Within PBE0-D3(BJ)//ωB97X-D3(BJ), the gas-phase ion-pair formation e⁻ + HfF4 → HfF3⁺ + F⁻ + e⁻ (remark: not checked against measurements) is found to have an E_th (thermochemical, 0 K) of 11.59 eV.